Within DFT-LDA, HfSnS3Se(110) surface in Imm2 (10.4 Å film) is found to have an ionization potential of 6.0 eV.
Within LAK, the (100) surface of Ba5SSe4 in Immm (9.2 Å film) is found to have an ionization potential of 4.2 eV.
Within TASK, a two-dimensional (2D) nanosheet of ordered W0.4Mo0.6Se2 is found to have an ionization potential of 5.3 eV.
Within mBEEF, Ga3NP2(010) surface in Imm2 (21.9 Å film) is found to have an ionization potential of 5.8 eV.
Within HSE, BaMgO2(100) surface in P4/nmm (7.8 Å film) is found to have an ionization potential of 4.8 eV.
Within HSE, Cs2GeBr6(111) surface in Fm-3m (12.3 Å film) is found to have an ionization potential of 6.8 eV.
ordered Sc0.25In0.5Al0.25N(11-20) surface in R3m (6.3 Å film) was studied in HSE, where its ionization potential equals 4.9 eV.
A (010) film of MgCdS2 (about 13 Å thick, with Sn for the outermost Mg) was studied in HISS, where its ionization potential equals 4.3 eV.
CsSrBr3(11-20) surface in R3c (8.4 Å film) was studied in HSE, where its ionization potential equals 7.3 eV.
Mg4CuO5(110) surface in I4/mmm (4.2 Å film) was studied in r²SCAN, where its ionization potential equals 4.5 eV.
A two-dimensional (2D) nanosheet of ordered SnS1.5Se0.5 in P-1 (2 layers) was studied in DFT-LDA, where its ionization potential equals 6.7 eV.
Within r2SCAN+D3(BJ)-ATM, CaYO2Cl(010) surface in C2/m (3.9 Å film) is found to have an ionization potential of 5.7 eV.
Within HSE06+D3, a two-dimensional (2D) nanosheet of ordered In0.5Ga0.5Se in Pmm2 (1 layer) is found to have an ionization potential of 6.3 eV.
Rb2SrSn2Se4(010) surface in C2/m (8.4 Å film) was studied in HSE, where its ionization potential equals 4.4 eV.
The (001) surface of MnTiF6 in Fm-3m (15.8 Å film) was studied in WC, where its ionization potential equals 6.5 eV.
Within r²SCAN, the (110) surface of Rb2NaRuF6 in Fm-3m (12.0 Å film) is found to have an ionization potential of 4.3 eV.